First-principles data

Crystal  Case  Functional  Remark  Result
layer of C adatoms on tetragonal MoSi2(110) with Mo/Si termination  in-plane cell area 1.25 nm²  r2SCAN+rVV10//rev-vdW-DF2  not checked against measurements; the surface itself rearranges; at best metastable in rev-vdW-DF2; may be far too high, as forms that rebuild the surface were set aside  ΔE_f per adsorbate at 9.6 nm^-2 vs. CH4(g) and H2(g), mean 2.67 eV
Si0.5Ge0.5 (001) 2x1, clean, fully strained to Si, in-plane strain −2.0%  reaction AsH3(g) → AsH2* + H* (dissociative adsorption) at the two atoms of one dimer (bare Si and bare Si), A = 2.36 nm² per surface cell  rev-vdW-DF2//r2SCAN+rVV10  r2SCAN+rVV10 missed its lab check on barriers; one random arrangement of the alloy  activation energy from the adsorbed state 0.73 eV; E_TS − E(separated reactants) -0.16 eV; energy barrier of the reverse step 1.98 eV
pristine W(100)  one impact of a neutral 8 eV He atom, incident at 90° to the surface plane, undeflected path 0.42 and 1.76 Å from W atoms at the top and 1.5 Å below it, respectively, target temperature 0 K, depth increasing inward from the highest host atom  r2SCAN molecular dynamics  one trajectory, not a mean  projectile kinetic energy at 0.7 fs 7.98 eV; projectile kinetic energy at 4 fs 7.91 eV; projectile kinetic energy at 7.3 fs 7.76 eV; projectile kinetic energy at 10.7 fs 6.52 eV; projectile kinetic energy at 13.7 fs 0.66 eV; projectile kinetic energy at 16.4 fs 4.76 eV
pristine Cu(111)  reaction Hf(NMe2)4 → Hf(NMe2)3* + NMe2* (Hf(NMe2)4 = tetrakis(dimethylamido)hafnium) at a full inhibitor layer of HCOOH (bound by HCOOH → CHO2* + ½ H2; 6.7 per nm²), A = 1.48 nm² per cell  r2SCAN+rVV10  the inhibitors move aside, over an unknown barrier  transition-state Hf–N distance (reacting atoms) 3.29 Å; transition-state N–Cu distance (reacting atoms) 1.95 Å
gas-phase dissociative electron attachment e⁻ + NiCpH → NiH + Cp⁻  -  ωB97M-V//ωB97X-D3(BJ)  not checked against measurements; unsure, as CCSD(T) disagrees  thermochemical reaction threshold ΔE(0 K) 0.93 eV
amorphous Al2O3 with 7.2 OH/nm²  reaction PCl3 → PCl2* + Cl*, A = 1.11 nm² per cell  HSE06-D3(BJ)//r2SCAN+rVV10  r2SCAN+rVV10 missed its lab check on barriers; a lower path may exist; includes a surface proton's move; one patch of a glass that a learned potential made; the slab has a lower form  activation barrier from the adsorbed state 1.24 eV
N3≡Ga• dangling bond near the Si3N4/Al0.25Ga0.75N polar-face interfaces  0.6 Å into the Al0.25Ga0.75N from interface 1, the metal face, (0001), of Al0.25Ga0.75N against Si3N4, total charge +1, reaction: Ga-H + H on an anion → bare Ga + H2  r²SCAN  one path at one site in one model; not checked against measurements  energy of the initial structure minus the summed energies of a lone neutral dangling bond, a gas-phase H2 molecule and a hole at the Al0.25Ga0.75N VB maximum -3.08 eV; transition state (TS) energy with the zero set at the non-interacting neutral dangling bond, gas-phase H2 and Al0.25Ga0.75N valence-band-edge hole -1.78 eV; final-state energy relative to the isolated neutral dangling bond, gas-phase H2 and a hole at the Al0.25Ga0.75N VBM -2.16 eV
aqueous reaction with reactants H2O2 and SiH2(OH)(SbH2) and products H2O and SiH2(OH)(OSbH2)  undissociated species, c = 1 mol/L, pure H2O as implicit solvent only  r2SCAN-D4/SMD//B3LYP-D4  checked against only a few measurements  ΔG_rxn at 25 °C -414.3 kJ/mol